| Compound | Space group | System | Functional | Remark | Result |
|---|---|---|---|---|---|
| NaBeP | #194 | (0001) facet | r2SCAN+rVV10 | may be polar | surface energy 1.27 J/m² |
| CaSc2HfTe6 | #12 | - | HSE06 | - | theoretical least direct gap 1.88 eV |
| Zr2GaSi3 | #38 | - | r²SCAN | - | formation energy -0.65 eV per atom |
| Hf2Ni3Si5 | #72 | - | r²SCAN | - | formation energy -0.60 eV per atom |
| Ag4PbMg13In2Te20 | #82 | neutral vacant Ag site (Va_Ag) | r2SCAN+rVV10 | - | change of the net moment by a vacancy 0.00 μB |
| Zr35TiNi11BiN12 | #25 | (001) facet, without spin polarization | r²SCAN | - | surface energy 1.99 J/m² |
| TlIn2F7 | #65 | - | r2SCAN+rVV10 | - | shear modulus 34 GPa; Young's modulus 90 GPa |
| HgCdIn4Se8 | #216 | temperature: 300, doping: 20 | a constant relaxation time in r2SCAN with spin-orbit coupling | - | Seebeck coefficient with 10²⁰ holes per cm³ at 300 K from the bands alone 307 μV/K |
| BaGeN2 | #64 | (100) facet | r2SCAN+rVV10 | - | semilocal ionisation energy 4.86 eV; semilocal electron affinity 2.15 eV |
| TiMoN2 | P63/mmc | (10-10) surface | r²SCAN | - | work function 3.68 eV |
| ordered Mg0.8Cd0.2O | #12 | - | r²SCAN | - | density 4.77 g/cm³; energy above competing phases 61 meV/atom; cohesive energy 4.79 eV/atom |
| Cs2HfO2(O2) | C2/c | - | r²SCAN | - | magnetic moment 0.00 μB per atom |